DFT results

Within r2SCAN, TiV3Mo4 in P4/mmm is found to have an elastic shear modulus of 37.4 GPa, a modulus of elasticity in tension of 106 GPa, a Poisson's ratio (μ) of 0.42, a ρ of 8.31 g/cc, a bulk modulus of 219 GPa and a Ranganathan–Ostoja-Starzewski anisotropy index of 2.9.
GaLiO₄Pd in #74 was studied in HSE06, where its calculated minimum vertical gap between the valence and conduction bands equals 3.41 eV and its calculated E_g (with SOC) equals 2.83 eV.
Within r2SCAN, BiScO3 in R3m is found to have an effective mass of electrons of 0.52 mₑ.
scheelite-type BiF₄Li was studied in r2SCAN, where its hole effective mass in the ab plane equals 6.1 mₑ and its hole effective mass along the c axis equals 2.2 mₑ.
Within r²SCAN+U, CoO₄Sr₂ in #12 is found to have a mean atoms-in-molecules (AIM) basin volume for Sr of 16.1 Å^3, a mean atoms-in-molecules (AIM) basin volume for Co of 6.8 Å^3 and a mean atoms-in-molecules (AIM) basin volume for O of 13.2 Å^3.
Within r²SCAN+U shifted to the HSE06 gap, Cu₃Mn₂O₈ in #2 is found to have a zero-frequency electronic refractive index of 2.54, an ε_∞ of 6.45, a refractive index at 589 nm of 2.84, an optical birefringence (λ → ∞) of 0.397, a Δn(589 nm) of 0.564 and an optical absorption edge at 1 μm⁻¹ (direct transitions only) of 2.66 eV.
Within HSE06, La4PdSe2S in P2/m is found to have a calculated electronic band gap of 0.00 eV.
K3NiPd3O8 in C2/m was studied in r²SCAN+U, where its occupation n_2p per O atom equals 5.0 and its band center ε_2p − E_VBM of occupied O states equals -3.50 eV.
Within r2SCAN, Ca3Mg9Ag2 in Immm is found to have a mean atoms-in-molecules (AIM) basin volume for Ca of 16.8 Å^3, a mean atoms-in-molecules (AIM) basin volume for Mg of 23.0 Å^3 and a mean atoms-in-molecules (AIM) basin volume for Ag of 47.8 Å^3.
C₁₀H₁₅ClN₄O₂S in #2 was studied in r²SCAN+rVV10, where its energy above hull (E_hull) equals 216 meV/atom, its atomization energy per atom equals 4.52 eV/atom and its ρ equals 1.53 g/cc.
LaNi₁₀Si₂ in #71 was studied in r2SCAN, where its ρ × λ (worst axis) equals 21.7 ×10⁻¹⁶ Ω m² and its transport spin polarization equals 7 %.
F₄GaLi in #65 was studied in HSE06, where its calculated minimum vertical gap between the valence and conduction bands equals 8.16 eV and its calculated E_g (with SOC) equals 8.16 eV.
O₁₂Pa₂Y₅ in #12 was studied in r2SCAN, where its effective mass of electrons equals 12.00 mₑ.
Ge₂RhV₅ in #115 was studied in r2SCAN, where its elastic shear modulus equals 109 GPa, its modulus of elasticity in tension equals 280 GPa, its Poisson's ratio (μ) equals 0.28, its ρ equals 7.88 g/cc, its bulk modulus equals 210 GPa and its Ranganathan–Ostoja-Starzewski anisotropy index equals 0.12.
Within r2SCAN, Cu₂IrLa₈ in #12 is found to have a plasma frequency ω_p of 2.47 eV, an RMS Fermi velocity of 2.96 ×10⁵ m/s, a product of resistivity and mean free path of 25.4 ×10⁻¹⁶ Ω m², a smallest principal plasma frequency of 2.16 eV, a highest plasma frequency ω_p in any direction of 2.77 eV and a ρ × λ (best axis) of 20.8 ×10⁻¹⁶ Ω m².
CuY₂Zn₅ in #63 was studied in r2SCAN, where its copper electric field gradient (V_zz) equals 4.18 ×10²¹ V/m², its quadrupole asymmetry parameter for copper equals 0.11, its Cu quadrupolar coupling magnitude equals 22.2 MHz and its maximum copper nuclear quadrupole resonance (NQR) frequency equals 11.1 MHz.